DFT results

TiN in Fm3̄m, No. 225, randomly distributed H_N substitutional defects, 6% of N sites, equivalent to 2.9 per 100 total lattice sites by r2SCAN on PBEsol geometries => approx. Ti share of PDOS(E_F) 90 %, approx. N share of PDOS(E_F) 10 %, approx. H share of PDOS(E_F) 0.0 %
SiMe2(NMe2)2 adsorbed on hydroxylated α-Al2O3(0001), with 15.3 bridging OH per nm², molecular adsorption, coverage 0.73 nm⁻² by r2SCAN+rVV10 => adsorbate net charge from Bader analysis 0.04 e, VL shift upon adsorption -0.22 eV
Ru(0001)-(2×2) with 0.25 ML of O in hcp sites, C atom (bonded to 3 H and N; one of 8 alike) of intact adsorbed Mo(NMe2)4, at a coverage of 0.99/nm² by r2SCAN+rVV10 (remark: partly dissociated, with a bond stretched by over 18%) => d_min(C–H) 1.08 angstrom, max. C-H bond distance 1.10 angstrom, carbon–nitrogen bond length 1.48 angstrom, height h above the top non-H atom of the adsorbate-free slab 1.9 angstrom
Al(N(CH3)2)Cl adsorbed on Al-terminated γ-TiAl(110) by optB88-vdW//rev-vdW-DF2 (remark: the same calculation in rev-vdW-DF2 missed its lab check) => formation energy referenced to solid Al and gas-phase CH₄, NH₃, HCl and H₂ -1.66 eV
clean W(110), Si atom (bonded to 3 C and Cl) of intact adsorbed SiMe3Cl, at a coverage of 0.88/nm² by r2SCAN ΔSCF on r2SCAN+rVV10 geometries (remark: its lab check passed, but had no case like this; at best metastable, as a reacted form is lower; a charge-transfer final state, so the main line may lie higher) => E_B(Si 2p3/2) (E_F = 0, calibrated to one experimental line) 101.42 eV
amorphous In-Ga-Zn-O (In:Ga:Zn = 1:1:2), O atom (neighbours Zn at 1.90 Å (which has 4 O), Zn at 2.17 Å (5 O), In at 2.20 Å (4 O), In at 2.34 Å (6 O); 2.48 Å from the defect) at interstitial H (charge -1; as H on metal; nearest metals Zn at 1.8 Å, In at 1.9 Å, Zn at 2.9 Å, Ga at 3.0 Å and Zn at 3.2 Å) by DFT (r2SCAN) (remark: not checked against measurements; a learned potential made the glass; usually not the lowest form at this charge; without the cell's charged background, about 0.2 eV higher per unit of positive charge; with the core hole its sign may differ) => O 1s binding energy shift without final-state effects, relative to the O average in the defect-free film -0.46 eV, initial-state contribution to the O 1s binding energy shift, referenced to the same atom with no defect present -0.34 eV
low-density amorphous InGaZnO₄ (5.24 g/cm³), In atom (bonded to 6 O at 2.06 to 2.34 Å), defect-free, melt-quenched sample 3 by HSE06 on r2SCAN geometries (remark: such values missed their lab check, which had only other elements; a learned potential made the glass; the sign means little, as η is near 1) => ¹¹⁵In C_Q 249 MHz
B-Ta2O5 in C2/c, As on O's site, on the 8f site with 2 Ta neighbours at a mean 1.92 Å by DD-RSH-CAM (remark: an unsure finite-size correction; this method missed its lab check) => (5+/3+) level relative to the valence band maximum 3.66 eV, (5+/3+) level's depth below the conduction band minimum 1.99 eV
pyridine adsorbed on bare β-Ga2O3(010), coverage 0.73 per nm², intact by HSE06-D3//r2SCAN+rVV10 (remark: the surface is metastable, as it has a lower form) => E_slab+ads − E_slab − E_ads,free -2.12 eV
180° domain wall on (110) in polar orthorhombic (Pca21) Hf₀.₇₅Zr₀.₂₅O₂, with the tetragonal pattern kept and the polar layers shifted by half a cell, cations ordered with one Zr in each 12-atom cell by DFT (r2SCAN) (remark: not checked against measurements) => domain wall energy 388.1 mJ/m², barrier for rigid one-step wall motion, O staying in its cation tetrahedron 30.1 mJ/m², polarization step across the wall, oxygen staying in its cation tetrahedron 104.1 μC/cm²
two-atom system of uncharged Be and Ge in free space, lowest potential curve found, separated-atom asymptote set to zero by scalar-relativistic ωB97M-V (remark: not checked against measurements) => V(r = 1.4 Å) 5.847 eV, V(r = 1.5 Å) 3.355 eV, V(r = 1.6 Å) 1.618 eV, V(r = 1.8 Å) -0.305 eV, V(r = 2 Å) -1.010 eV
the product complex of the gas-phase protolysis Mo(CH2CHCH2)Cp(CO)2 + HCOOH → Mo(CH2CHCH2)(HCOO)(CO)2 + CpH, singlet by ωB97X-D3(BJ) => molar entropy at 298 K and 1 bar referenced to the isolated reactants -179.3 J/(mol K), Hirshfeld charge of the first reactant fragment 0.35 e
reaction Pb(OH)₃⁺(g) → Pb(OH)₂⁺(g) + OH(g) by ωB97M-V//ωB97X-D3(BJ) (remark: not checked against measurements) => ΔE of dissociation at 0 K 1.69 eV
Al₇InN₈ in Cm, No. 8, Er_{Al}, chemically ordered alloy, 2a site, 4 N neighbors, mean bond length 1.91 Å by DD-RSH-CAM (remark: a further charge may be stable) => highest stable defect charge state 1 e, lower end of the stable charge-state range 0.00 e
ζ-Nb₂O₅, Ta_{Nb}, each chemical potential set to the energy per atom of the pure element by hybrid DFT (HSE06) (remark: a hybrid suits this metal reservoir poorly; not checked against measurements) => energy of defect formation with the Fermi level at the gap centre -0.67 eV, most stable charge state with the Fermi level at midgap 0.00 e, formation energy at the VBM for charge state 0 -0.67 eV
amorphous In-Ga-Zn-O (In:Ga:Zn = 2:3:1), Ga atom (bonded to 4 O; 3.12 Å from the defect) at interstitial H (charge -1; as H on metal; nearest metals Zn at 1.6 Å, Ga at 2.6 Å, Ga at 2.7 Å, Ga at 3.1 Å and Ga at 3.1 Å) by DFT (r2SCAN) (remark: such values missed their lab check; a learned potential made the glass; usually not the lowest form at this charge) => gallium-71 quadrupolar coupling C_Q -19.8 MHz, quadrupolar asymmetry parameter η_Q 0.81
free-standing (001) slab of polar orthorhombic (Pca21) Hf₀.₅Zr₀.₅O₂ with 6 cation layers, [001] polar axis, Hf and Zr on alternating atomic planes, coverage per 26 Å² of 1 OH⁻ (positive face) and 1 H⁺ (negative face) by r2SCAN+rVV10 (remark: not checked against measurements) => mean cation q_Bader (cation layer 1 from the +P face) 2.63 e, mean cation q_Bader (cation layer 2 from the +P face) 2.67 e, mean cation q_Bader (cation layer 3 from the +P face) 2.67 e, mean cation q_Bader (cation layer 4 from the +P face) 2.67 e, mean cation q_Bader (cation layer 5 from the +P face) 2.67 e, mean cation q_Bader (cation layer 6 from the +P face) 2.62 e
amorphous SiO2 with 4.1 F per nm², etch step (*O)2SiF2 + CH3F(g) → (*O)SiF3 + *OCH3 (CH3F breaking the Si-O back bond), at the Si that starts bonded to F at 1.56, F at 1.58, O at 1.60 and O at 1.61 Å, whose 1.61 Å bond breaks, 1.45 nm² cell by r2SCAN+rVV10 (remark: this method missed its lab check on barriers; one patch of a glass that a learned potential made; one site of one small amorphous model; the surface is metastable, as it has a lower form) => reaction barrier measured from the adsorbed initial state 2.36 eV, transition-state energy relative to the separated reactants 2.02 eV, reverse barrier 2.34 eV, E_a,overall (largest value of later-state energy minus earlier-state energy) 2.36 eV
Pd-site vacancy at the Pd/Si-terminated surface of the Fe₂P-type Pd₂Si(101̄0) slab, most stable bulk-truncated termination by r2SCAN + transition-state theory with r2SCAN vibrations (remark: this method missed its lab check on pure metals' adatoms; the vibrations may not be converged with the k-points; the crystal distorts easily, so it may depend on the cell; may be far off, as the crystal is nearly unstable) => log10 of the defect diffusivity along [001] in cm²/s at 300 °C -7.2, lg(δD) for surface mass transport parallel to [001], δD in cm³/s, T = 100 °C, stoichiometric crystal -23.9, lg(δD) for surface mass transport parallel to [001], δD in cm³/s, T = 300 °C, stoichiometric crystal -19.6, lg(δD) for surface mass transport parallel to [001], δD in cm³/s, T = 400 °C, stoichiometric crystal -18.5
Mo(HF)(NH) adsorbed on the Mo/N-terminated (001) surface of β-Mo₂N by RPBE//rev-vdW-DF2 (remark: the same calculation in rev-vdW-DF2 missed its lab check; some starts fell apart, so it may be short-lived) => ΔE_form (ref. Mo(s), HF(g), NH₃(g), H₂(g)) 1.25 eV
amorphous In-Ga mixed oxide with a molar In-to-Ga ratio of 1:1, In atom (bonded to 6 O at 2.10 to 2.55 Å), defect-free, melt-quenched sample 4 by r2SCAN with semicore states (remark: such values missed their lab check, which had only other elements; a learned potential made the glass; the sign means little, as η is near 1) => ¹¹⁵In C_Q 153 MHz
two-atom system of uncharged Li and Be in free space, collision: head-on, energy: CM frame, electronic state: lowest found by scalar-relativistic r2SCAN (remark: not checked against measurements) => distance of closest approach at 1000 eV 0.1049 angstrom
substitutional Al on the Ru site in amorphous Ru₃₇Ta₃₇N₂₆, mean value over the sites sampled by PBEsol on r2SCAN geometries (remark: not checked against measurements; a learned potential made the glass; only 2 sites gave a value) => site-substitution energy against elemental bulk Al and Ru -0.55 eV
one Na adatom on free-standing 1L 1H-MoS₂ with one substitutional Nb (Nb_Mo), adsorption geometry, 81-atom sheet under periodic boundary conditions by r2SCAN+rVV10 => E_HOMO vs. vacuum level on the side with the atom -5.34 eV, energy of the lowest unoccupied state referenced to the atom-side vacuum level -3.58 eV